With ωB97M-V//ωB97X-D3(BJ), we obtain for the gas-phase reaction MoH2Cp2 + SiH3OH → MoH(OSiH3)Cp2 + H2 (second reactant: a molecular model of a lone silanol, in its smallest model; surface modeled: silica) (remark: not checked against measurements) a Δ_rH(298 K) of 6.5 kJ mol⁻¹, a reaction free energy ΔG at 100 °C and 1 bar of 28.1 kJ mol⁻¹, a reaction free energy ΔG at 200 °C and 1 bar of 33.9 kJ mol⁻¹, a reaction free energy ΔG at 300 °C and 1 bar of 39.6 kJ mol⁻¹ and a reaction free energy ΔG at 400 °C and 1 bar of 45.1 kJ mol⁻¹. Calculations on the reaction SiCl3N(CH3)2* → N(CH3)2* + SiCl3* on Si-terminated TiSi(210) (axes b < c < a) with optB88-vdW//rev-vdW-DF2 (remark: the same calculation in rev-vdW-DF2 missed its lab check; only an estimate, as no saddle converged) yield a reaction barrier measured from the adsorbed reactant of 0.98 eV and an apparent activation energy relative to the gas-phase reactant of -0.03 eV. Calculations on wurtzite Al0.75Sc0.25N with Si on 6.25% of the cation sites and compensating vacancies on 2.08% of the cation sites ((0001) film at +2% biaxial strain, one quasi-random Al32Sc12Si3N48 cell, single domain) with PBEsol (remark: not checked against measurements) yield a piezoelectric coefficient e33 of 3.11 C/m2, a piezoelectric coefficient e31 of -0.54 C/m2, a piezoelectric coefficient e15 of -0.15 C/m2 and an e31,f of -2.71 C/m2. With r²SCAN, we obtain for an O atom (bonded to 1 In and 2 Ga; 3.07 Å from the defect) at interstitial H (charge -1; as a hydroxyl; nearest metals In at 2.7 Å, In at 2.7 Å, In at 2.7 Å, Ga at 2.8 Å and In at 3.2 Å) in amorphous In-Ga oxide (In:Ga = 3:1) (remark: not checked against measurements; a learned potential made the glass; metals trap two of the electrons, and in HSE06 such forms are almost never as stable as charge +1; includes a lasting rearrangement of the glass; without the cell's charged background, about 0.2 eV higher per unit of positive charge; with the core hole its sign may differ) an O 1s XPS binding energy shift (initial-state approximation) referenced to the mean of all O sites in the defect-free film of 0.07 eV and an initial-state O 1s core-level shift (CLS) from the same atom's binding energy in the pristine structure of 0.06 eV. Calculations on a ferroelectric Pca2_1 Hf0.5Zr0.5O2(001) film sandwiched between Hf(0001) electrodes under short-circuit conditions (8 cation planes thick, ordered alloy, hcp Hf strained to fit the film, abrupt single-domain model, polarization counted from cubic fluorite, at the interface that the polarization points away from) with r²SCAN+rVV10 (remark: not checked against measurements; the electrode is strained by up to 5.1%) yield an area-normalised count of contacts from film oxygen to electrode hafnium of 22.7 per nm², a min. contact length (film O to electrode Hf) of 2.15 Å, a mean separation of film O and electrode Hf atoms in contact across the interface of 2.24 Å, a 2D density of Hf_film–Hf_electrode contact pairs of 12.6 per nm², a d_min(film Hf–electrode Hf) of 3.07 Å and an average Hf(film)–Hf(electrode) contact distance of 3.50 Å. Calculations on aqueous-phase splitting of the Ga(OH)2(H2O)-OZn(OH)(H2O)2 cluster at its Ga-O linkage by H3PO4 (model for IGZO, ITO and other In, Ga, Zn or Sn oxides) (microsolvated by 3 extra waters, 1 mol/L etchant, metal binds the entering ligand first) with LC-ωPBE-D3(BJ)/SMD//B3LYP-D4 (remark: this method missed its lab check; includes the metal's uptake of water; the metal may hold too few waters; forms with a further bridge, which can be much lower, were left out) yield a ΔG(separated reactants → reactant complex) at 25 °C of -34.9 kJ mol⁻¹, a Gibbs free energy of the first transition state (Ga-O bond formation) relative to the separated reactants at 25 °C of -9.8 kJ mol⁻¹, a Gibbs free energy of the intermediate (bond intact, new non-water ligand on the metal) relative to the separated reactants at 25 °C of -53.7 kJ mol⁻¹, a relative free energy of TS2 at 25 °C (Ga-O cleavage, separated reactants taken as zero) of -4.7 kJ mol⁻¹ and a Gibbs free energy change from the separated reactants to the product complex at 25 °C of -51.4 kJ mol⁻¹. Calculations on gaseous Ru(PhEt)⁺ (doublet, cation of: (ethylbenzene)ruthenium) with r²SCAN-D4//ωB97X-D3(BJ) yield an E_el(quartet) − E_el(doublet) of 0.48 eV. Calculations on a surface Hf atom (bonded to 4 F and 4 O; 2.2 Å below the adsorbate-free surface's top heavy atom) beside intact adsorbed HCOOH on fluorinated monoclinic HfO2(-111), with 18.3 F per nm² (coverage 0.76 per nm²) with PBEsol ΔSCF on r²SCAN+rVV10 geometries (remark: its lab check passed, but had no case like this; the surface is metastable, as it has a lower form; a bond of the surface opens; less sure for a transition metal in a compound) yield a Hf 4f7/2 CLS relative to the substrate component of 0.91 eV. With r²SCAN+rVV10, we obtain for acetic acid adsorbed on Cu2O(100) with 5.6 bridging OH/nm² (model of native copper oxide) (1.43 nm² surface unit cell) a shortest hydrogen–oxygen distance, from the molecule to the surface of 1.68 Å, a shortest oxygen–hydrogen distance, from the molecule to the surface of 1.84 Å, a maximum relative elongation of the molecule's O–H bonds on adsorption of 3 % and a net Bader charge of the adsorbed molecule of -0.03 e. With PBEsol ΔSCF on r²SCAN+rVV10 geometries, we obtain for a C atom (bonded to O, and to 4 W of the surface) of intact adsorbed CO on bare (110)-oriented tungsten surface (coverage = 0.88/nm2) (remark: its lab check passed, but had no case like this) a C 1s core-electron binding energy (CEBE) from E_F on a scale anchored to one measured line of 284.91 eV. With rev-vdW-DF2, we obtain for CH2NH* → CH2* + NH* on Si-terminated tetragonal MoSi2(112) (remark: this method missed its lab check; the surface itself rearranges) a reaction barrier measured from the adsorbed reactant of 1.37 eV and an apparent activation energy relative to the gas-phase reactant of -0.39 eV. Calculations on the etch step (*O)2SnF2 + HF(g) → (*O)SnF3···*OH (HF adding across the Sn-O back bond; once the site has reacted with 1 HF; Sn in place of the reacting Si atom; the site also has a dative bond to *OH) on α-cristobalite SiO2(101) with 4.9 single silanols per nm² (1.63 nm² cell) with r²SCAN+rVV10 yield an energy of the highest occupied state of the initial slab, referenced to vacuum of -8.36 eV, a lowest unoccupied level of the slab relative to the vacuum level before reaction of -3.52 eV and a change in outward dipole moment per cell from the initial surface to the transition state of -0.13 e Å. With ωB97M-V/SMD//B3LYP-D4, we obtain for the second TS of Si-N bond scission by the OH⁻ ion in aqueous solution (Si(OH)3-NH2 cluster model of silicon nitride) (1 further explicit water, etchant at 1 mol/L, associative path; at this point: H transfer) a WBI of the Si–N bond to the leaving group of 0.53, a central Si atomic charge (IAO) of 1.83 e and an intrinsic atomic orbital (IAO) charge of the departing nitrogen of -0.91 e. Calculations on the reaction H2* → 2 H* on N-terminated ε-TaN(10-11) with RPBE//rev-vdW-DF2 (remark: it probably has a faster way to split; no saddle, as the path falls straight to the products; a reactant or product has no intact minimum) yield a maximum energy along the proposed reaction path, relative to the gas-phase reactant of -0.36 eV. Calculations on the CH3CCN(CH3)CH3* fragmentation step giving N(CH3)2* + CH3CC* on a NiAl(110) slab with an Al/Ni mixed termination with harmonic transition-state theory on r²SCAN+rVV10//rev-vdW-DF2 (remark: the same calculation in rev-vdW-DF2 missed its lab check on barriers) yield a log10 k_fwd (s⁻¹) at 200 °C of 7.9, a log10 k_fwd (s⁻¹) at 300 °C of 8.9, a log10 k_fwd (s⁻¹) at 400 °C of 9.7, a common logarithm of the rate constant of the back reaction in s⁻¹ per site, at 300 °C and unit coverages of 8.1 and a log₁₀ of the surface reaction probability per collision from the gas phase at 300 °C of 0.0. Calculations on the COOH* fragmentation step giving CO* + OH* on a CoSi2(110) slab with an Co/Si mixed termination with r²SCAN+rVV10//rev-vdW-DF2 (remark: the same calculation in rev-vdW-DF2 missed its lab check; the saddle is mainly another motion than the bond's breaking) yield a reaction barrier measured from the adsorbed reactant of 1.03 eV. Calculations on the reaction SiH3N(CH3)2* → N(CH3)2* + SiH3* on Si-terminated Mo3Si(110) with rev-vdW-DF2 (remark: this method missed its lab check; the barrier may be too low, as DFT didn't follow the whole path) yield a reaction barrier measured from the adsorbed reactant of 1.54 eV and an apparent activation energy relative to the gas-phase reactant of -0.73 eV. Calculations on the aqueous cleavage of the Si-O bond of Si(CH2CH2CF3)(OH)2-OSiH3 (a cluster model of a low-k film or a silane's monolayer) by F⁻ (3 further explicit waters, etchant at 1 mol/L, associative path) with ωB97M-V/C-PCM//B3LYP-D4 (remark: this method missed its lab check; the change with temperature is unreliable) yield a log10(k_Eyring/s⁻¹) per bond at 80 °C with 1 mol/L etchant of 2.1. With LAK on r²SCAN geometries, we obtain for an O atom (neighbours In at 2.08 Å (which has 5 O), In at 2.13 Å (4 O), In at 2.23 Å (6 O); 3.17 Å from the defect) at an O vacancy (charge +1; the missing O was bonded to 1 In and 2 Ga; nearest metals Ga at 1.7 Å, In at 2.1 Å, Ga at 2.5 Å, In at 3.1 Å and Ga at 3.6 Å) in amorphous InGaO_x (In/Ga = 1/2) (remark: not checked against measurements; a learned potential made the glass; this form is never the stable one in HSE06) an A_iso(¹⁷O) of -22.6 MHz, a ¹⁷O hyperfine tensor eigenvalue closest to zero of -13.8 MHz, a ¹⁷O hyperfine principal value (intermediate in magnitude) of -14.2 MHz and a ¹⁷O hyperfine principal value (largest in magnitude) of -39.9 MHz. Calculations on ZnO in the B4 (wurtzite) structure (0% biaxial strain in the (0001) plane of the film) with LDA (remark: not checked against measurements) yield a kt² of 7.5 %. Calculations on O atom adsorbed on Mo(110) at an O precoverage of 11.4 nm⁻² (1.75 nm² surface supercell) with RPBE//rev-vdW-DF2 (remark: the same calculation in rev-vdW-DF2 missed its lab check on clean surfaces; the layer rearranges into a lower form than its reference) yield a formation energy ΔE_f with respect to gaseous H2O and H2 of -0.49 eV. Calculations on AlN (wurtzite), Gd content 16.7% of cation sites ((0001) film, -2% biaxial strain, one Al40Gd8N48 SQS, lowest-barrier unconstrained switching path found, 48 f.u.) with r²SCAN (remark: not checked against measurements) yield a transition-state energy for polarization switching, relative to the initial polar state of 68.9 meV per formula unit. With r²SCAN, we obtain for L12 LuPt3 in Pm-3m (r2SCAN structure) a resistivity–mean free path product, constant-λ approximation of 10.4 ×10⁻¹⁶ Ω m². Calculations on butanethiol adsorbed on amorphous Si2N2O substrate exposing 1.7 NH2, 3.4 OH and 3.4 NH sites per square nanometer (1.18 nm² surface unit cell) with transition-state theory on r²SCAN+rVV10 (remark: not checked against measurements; one patch of a glass that a learned potential made; the slab has a lower form) yield an Arrhenius activation energy for molecular desorption (250 °C) of 0.63 eV, a base-10 logarithm of the Arrhenius A factor for non-dissociative desorption in s⁻¹ at 250 °C of 17.1, a common logarithm of k_des in s⁻¹ for the molecularly adsorbed species leaving intact at 150 °C of 9.5, a common logarithm of k_des in s⁻¹ for the molecularly adsorbed species leaving intact at 250 °C of 11.0, a common logarithm of k_des in s⁻¹ for the molecularly adsorbed species leaving intact at 350 °C of 12.0 and a common logarithm of k_des in s⁻¹ for the molecularly adsorbed species leaving intact at 450 °C of 12.6.